α-calcium fluoride, Li-on-Ca substitution; DD-RSH-CAM (remark: this charge state isn't settled); nearest-neighbour Li–F distance, charge state +2: 1.87 Å; displacement of Li from the lattice site in charge state +2: 0.96 Å